DFT results

According to r²SCAN+rVV10, C<sub>4</sub>H<sub>6</sub>FN<sub>3</sub>Zn (I-42d) has an electric field gradient V<sub>zz</sub> at Zn of -3.10 ×10²¹ V/m², an asymmetry parameter of the electric field gradient at Zn of 0.40, an absolute value of the nuclear quadrupole coupling constant of zinc of 9.15 MHz, a highest nuclear quadrupole resonance frequency of zinc of 2.66 MHz, an electric field gradient V<sub>zz</sub> at F of 7.07 ×10²¹ V/m² and an asymmetry parameter of the electric field gradient at F of 0.11. At the r2SCAN level, Co<sub>2</sub>CaAsP (I4mm) shows an electric field gradient V<sub>zz</sub> at P of 6.40 ×10²¹ V/m² and an asymmetry parameter of the electric field gradient at P of 0.00. At the r²SCAN+U level, RhNiMgO<sub>4</sub> (Imma) shows an electric field gradient V<sub>zz</sub> at Mg of -0.04 ×10²¹ V/m², an electric field gradient V<sub>zz</sub> at Ni of 1.50 ×10²¹ V/m², an asymmetry parameter of the electric field gradient at Ni of 0.53, an absolute value of the nuclear quadrupole coupling constant of nickel of 5.86 MHz, a highest nuclear quadrupole resonance frequency of nickel of 3.06 MHz and an electric field gradient V<sub>zz</sub> at Rh of -7.53 ×10²¹ V/m². At the r2SCAN level, Al<sub>3</sub>Pd<sub>2</sub>U (P6/mmm) shows an electric field gradient V<sub>zz</sub> at Pd of -2.20 ×10²¹ V/m², an asymmetry parameter of the electric field gradient at Pd of 0.00, an absolute value of the nuclear quadrupole coupling constant of palladium of 35.1 MHz, a highest nuclear quadrupole resonance frequency of palladium of 10.5 MHz, an electric field gradient V<sub>zz</sub> at Al of -1.82 ×10²¹ V/m² and an asymmetry parameter of the electric field gradient at Al of 0.10. At the r2SCAN level, Ba2Mg4ZnIn3 (P-4m2) shows an electric field gradient V<sub>zz</sub> at Ba of 3.20 ×10²¹ V/m², an asymmetry parameter of the electric field gradient at Ba of 0.13, an absolute value of the nuclear quadrupole coupling constant of barium of 18.3 MHz and a highest nuclear quadrupole resonance frequency of barium of 9.16 MHz. At the r2SCAN level, Al<sub>3</sub>AuY (I4mm) shows an electric field gradient V<sub>zz</sub> at Y of 4.76 ×10²¹ V/m² and an asymmetry parameter of the electric field gradient at Y of 0.00. At the r2SCAN level, BeMgH<sub>4</sub> (I4<sub>1</sub>/amd) shows an electric field gradient V<sub>zz</sub> at Mg of -0.76 ×10²¹ V/m², an asymmetry parameter of the electric field gradient at Mg of 0.00, an absolute value of the nuclear quadrupole coupling constant of magnesium of 3.66 MHz, a highest nuclear quadrupole resonance frequency of magnesium of 1.10 MHz, an electric field gradient V<sub>zz</sub> at Be of -0.179 ×10²¹ V/m² and an asymmetry parameter of the electric field gradient at Be of 0.00. At the r2SCAN level, Ca(AsF3)(AsF6)2 (P212121) shows an electric field gradient V<sub>zz</sub> at Ca of 0.72 ×10²¹ V/m², an asymmetry parameter of the electric field gradient at Ca of 0.43, an absolute value of the nuclear quadrupole coupling constant of calcium of 0.710 MHz and a highest nuclear quadrupole resonance frequency of calcium of 0.149 MHz. According to r2SCAN, Sn<sub>4</sub>Mn<sub>6</sub>ZrGe<sub>2</sub> (P6/mmm) has an electric field gradient V<sub>zz</sub> at Zr of -1.81 ×10²¹ V/m², an asymmetry parameter of the electric field gradient at Zr of 0.00, an absolute value of the nuclear quadrupole coupling constant of zirconium of 7.70 MHz, a highest nuclear quadrupole resonance frequency of zirconium of 2.31 MHz, an electric field gradient V<sub>zz</sub> at Mn of -4.28 ×10²¹ V/m² and an asymmetry parameter of the electric field gradient at Mn of 0.76. According to r2SCAN, Ni<sub>2</sub>Sc<sub>5</sub>Y<sub>2</sub> (Cmce) has an electric field gradient V<sub>zz</sub> at Y of -6.32 ×10²¹ V/m², an asymmetry parameter of the electric field gradient at Y of 0.10, an electric field gradient V<sub>zz</sub> at Ni of 4.71 ×10²¹ V/m², an asymmetry parameter of the electric field gradient at Ni of 0.48, an absolute value of the nuclear quadrupole coupling constant of nickel of 18.4 MHz and a highest nuclear quadrupole resonance frequency of nickel of 9.58 MHz. At the r²SCAN+rVV10 level, ordered Mg<sub>0.5</sub>Cd<sub>0.5</sub>Se (P-4m2) shows an electric field gradient V<sub>zz</sub> at Mg of 0.23 ×10²¹ V/m², an asymmetry parameter of the electric field gradient at Mg of 0.00, an absolute value of the nuclear quadrupole coupling constant of magnesium of 1.13 MHz, a highest nuclear quadrupole resonance frequency of magnesium of 0.338 MHz, an electric field gradient V<sub>zz</sub> at Cd of -1.05 ×10²¹ V/m² and an asymmetry parameter of the electric field gradient at Cd of 0.00. At the r²SCAN+rVV10 level, AuSb<sub>2</sub>Xe<sub>2</sub>F<sub>12</sub> (P-1) shows an electric field gradient V<sub>zz</sub> at Sb of 10.1 ×10²¹ V/m², an asymmetry parameter of the electric field gradient at Sb of 0.10, an absolute value of the nuclear quadrupole coupling constant of antimony of 133 MHz, a highest nuclear quadrupole resonance frequency of antimony of 39.9 MHz, an electric field gradient V<sub>zz</sub> at Xe of 76.0 ×10²¹ V/m² and an asymmetry parameter of the electric field gradient at Xe of 0.08.